Simulation summary

Q: What does r2SCAN meta-GGA give for Mo_B in zinc-blende boron phosphide (F-43m, #216) (charge-neutral, 1 unpaired spin) (remark: rough, as its electronic state depends on the k-points)?
A: The Mo off-site displacement Δr is 0.01 Å.